Crystal; System; Functional; Remark; Result
Br-terminated Si(100)-(2×1) (one Br per dimer atom); one impact of a neutral 50 eV Ar atom, incident along the normal, on a line that passes 0.93 Å from Br 2.1 Å above the top and 0.70 Å from Si at the top, slab at 0 K, at the moment of the greatest force on the projectile; r²SCAN molecular dynamics; one trajectory, not a mean; "force acting on the projectile 61.8 eV/Å; distance r from the incident particle to the nearest Br atom 1.50 Å; projectile depth d below the host's uppermost atom (d < 0 above it) -3.00 Å; kinetic energy (KE) of the impinging particle 22.53 eV"
HfO2(-111) (monoclinic, fluorinated, 18.3 F/nm²); one impact of a neutral 25 eV He atom, incident along the normal, aimed at a point 0.1 Å from the highest Hf atom, on a line that passes 0.54 Å from F 1.8 Å above the top and 0.10 Å from Hf at the top, slab at 0 K, at the moment of the greatest force on the projectile; r²SCAN molecular dynamics; one trajectory, not a mean; "force acting on the projectile 46.5 eV/Å; distance r from the incident particle to the nearest F atom 0.92 Å; projectile depth d below the host's uppermost atom (d < 0 above it) -2.35 Å; kinetic energy (KE) of the impinging particle 8.96 eV"
α-quartz SiO2(0001) with 9.7 geminal silanols per nm², after 9.7 exchanges per nm² of OH for Cl; one impact of a neutral 50 eV Ar atom, incident along the normal, on a line that passes 1.93 Å from Cl 0.7 Å above the top and 0.54 Å from O 1.4 Å below the top, slab at 0 K, at the moment of the greatest force on the projectile; r²SCAN molecular dynamics; one trajectory, not a mean; "force acting on the projectile 39.7 eV/Å; distance r from the incident particle to the nearest O atom 1.42 Å; kinetic energy (KE) of the impinging particle 18.63 eV"
one-layer-thick 2D WS2; one impact of a neutral 25 eV Ar atom, incident along the normal, aimed at a point 0.1 Å from the middle of the widest gap between the top atoms, on a line that passes 1.73 Å from S at the top and 1.87 Å from S at the top, slab at 0 K, at the moment of the greatest force on the projectile; r²SCAN molecular dynamics; one trajectory, not a mean; "force acting on the projectile 14.5 eV/Å; distance r from the incident particle to the nearest S atom 2.01 Å; projectile depth d below the host's uppermost atom (d < 0 above it) -0.69 Å; kinetic energy (KE) of the impinging particle 12.07 eV"
bare Ge(100), with buckled dimers (p(2×2)); one impact of a neutral 25 eV Ar atom, incident along the normal, on a line that passes 1.00 Å from Ge 1.6 Å below the top and 1.57 Å from Ge 3.0 Å below the top, slab at 0 K, at the moment of the greatest force on the projectile; r²SCAN molecular dynamics; one trajectory, not a mean; "force acting on the projectile 27.4 eV/Å; distance r from the incident particle to the nearest Ge atom 1.69 Å; projectile depth d below the host's uppermost atom (d < 0 above it) 0.58 Å; kinetic energy (KE) of the impinging particle 11.26 eV"
β-Si3N4 (0001) face with 6.0 Si–H/nm² plus 6.0 NH/nm²; one impact of a neutral 25 eV Ar atom, incident along the normal, on a line that passes 0.10 Å from H 0.6 Å above the top and 0.53 Å from N 0.2 Å below the top, slab at 0 K, at the moment of the greatest force on the projectile; r²SCAN molecular dynamics; one trajectory, not a mean; "force acting on the projectile 17.7 eV/Å; distance r from the incident particle to the nearest H atom 1.82 Å; projectile depth d below the host's uppermost atom (d < 0 above it) -1.09 Å; kinetic energy (KE) of the impinging particle 9.62 eV"